Calculated properties

trigonal Be1 Se1 Te1 Zn1 (No. 156) was studied in r2SCAN, where its conduction-band effective mass equals 0.18 m_0.
calcite (CaCO3) (strained +2.25% in shear between [1-100] and [0001]) was studied in r2SCAN (remark: doubtful), where its conduction-band effective mass equals 1.80 m_0.
orthorhombic Al2 F8 K1 Tl1 (No. 65) ((001) biaxial strain, ε = +1%) was studied in PBEsol, where its conduction-band effective mass equals 0.76 m_0.
monoclinic Cu1 I1 Li2 S3 Te1 (No. 8) (+2% (010) biaxial strain, out-of-plane dimension fixed) was studied in PBE+D3, where its conduction-band effective mass equals 0.40 m_0.